With rev-vdW-DF2 with spin-orbit coupling, we obtain for a 0°-aligned heterobilayer with a WSe2 bottom layer, a MoSe2 top layer and the stacking sequence AbA CaC (sites lettered from the bottom, anions in capitals, strained to a common lattice, doped by two symmetric gates, carriers at 300 K, atoms held fixed, steps are vacuum above minus below, each extrapolated to the plane midway between the outermost atoms) (remark: the same calculation in r2SCAN+rVV10 missed its lab check) an electrostatic potential step with 3×10¹³ holes per cm² of -142.3 mV, an electrostatic potential step with 1×10¹³ holes per cm² of -59.5 mV, an electrostatic potential step with 0.3×10¹³ holes per cm² of -9.6 mV, an electrostatic potential step with no carriers of 12.8 mV, an electrostatic potential step with 0.3×10¹³ electrons per cm² of 1.6 mV and an electrostatic potential step with 1×10¹³ electrons per cm² of -21.8 mV.
Calculations on the AcBbA BcCaB structure of bilayer α-In2Se3 with octahedral sides out and tetrahedral sides in (planes listed from the bottom, A/B/C for anions, doped via symmetric top and back gates, Fermi-Dirac smearing of 300 K, coordinates frozen, lower vacuum potential subtracted from upper, both extrapolated to halfway between the outermost atoms) with rev-vdW-DF2 (remark: the same calculation in r2SCAN+rVV10 missed its lab check) yield an electrostatic potential step with 3×10¹³ holes per cm² of -0.5 mV, an electrostatic potential step with 1×10¹³ holes per cm² of -2.4 mV, an electrostatic potential step with 0.3×10¹³ holes per cm² of -5.7 mV, an electrostatic potential step with no carriers of -10.8 mV, an electrostatic potential step with 0.3×10¹³ electrons per cm² of -12.0 mV and an electrostatic potential step with 1×10¹³ electrons per cm² of -14.3 mV.
Calculations on a 3-layer stack of H-MoTe2 in AbA BcB AbA stacking (sites lettered from the bottom, anions in capitals, doped by two symmetric gates, carriers at 300 K, atoms held fixed, steps are vacuum above minus below, each extrapolated to the plane midway between the outermost atoms) with rev-vdW-DF2 (remark: the same calculation in r2SCAN+rVV10 missed its lab check) yield an electrostatic potential step with 3×10¹³ holes per cm² of 0.0 mV, an electrostatic potential step with 1×10¹³ holes per cm² of 0.0 mV, an electrostatic potential step with 0.3×10¹³ holes per cm² of 0.0 mV, an electrostatic potential step with no carriers of 0.0 mV, an electrostatic potential step with 0.3×10¹³ electrons per cm² of 0.0 mV and an electrostatic potential step with 1×10¹³ electrons per cm² of 0.0 mV.
With DFT (LDA), we obtain for a parallel-stacked BN bilayer with the top-layer anions directly above the bottom-layer cations (planes listed from the bottom, A/B/C for anions, doped via symmetric top and back gates, Fermi-Dirac smearing of 300 K, coordinates frozen, lower vacuum potential subtracted from upper, both extrapolated to halfway between the outermost atoms) (remark: the same calculation in r2SCAN+rVV10 missed its lab check) an electrostatic potential step with 3×10¹³ holes per cm² of 33.7 mV, an electrostatic potential step with 1×10¹³ holes per cm² of 85.0 mV, an electrostatic potential step with 0.3×10¹³ holes per cm² of 127.4 mV and an electrostatic potential step with no carriers of 151.2 mV.
With r2SCAN+rVV10, we obtain for a van der Waals stack of 3 InSe monolayers in AbbA-BccB-CaaC registry (planes listed from the bottom, A/B/C for anions, doped via symmetric top and back gates, Fermi-Dirac smearing of 300 K, coordinates frozen, lower vacuum potential subtracted from upper, both extrapolated to halfway between the outermost atoms) (remark: this method missed its lab check) an electrostatic potential step with 3×10¹³ holes per cm² of -5.0 mV, an electrostatic potential step with 1×10¹³ holes per cm² of -2.9 mV, an electrostatic potential step with 0.3×10¹³ holes per cm² of -1.9 mV, an electrostatic potential step with no carriers of -1.4 mV, an electrostatic potential step with 0.3×10¹³ electrons per cm² of -3.7 mV and an electrostatic potential step with 1×10¹³ electrons per cm² of -7.9 mV.
With DFT (LDA), we obtain for 3L MoS2 (AbA-BcB-CaC) (planes listed from the bottom, A/B/C for anions, doped via symmetric top and back gates, Fermi-Dirac smearing of 300 K, coordinates frozen, lower vacuum potential subtracted from upper, both extrapolated to halfway between the outermost atoms) (remark: the same calculation in r2SCAN+rVV10 missed its lab check) an electrostatic potential step with 3×10¹³ holes per cm² of -110.3 mV, an electrostatic potential step with 1×10¹³ holes per cm² of -147.1 mV, an electrostatic potential step with 0.3×10¹³ holes per cm² of -161.6 mV, an electrostatic potential step with no carriers of -168.1 mV, an electrostatic potential step with 0.3×10¹³ electrons per cm² of -155.9 mV and an electrostatic potential step with 1×10¹³ electrons per cm² of -130.1 mV.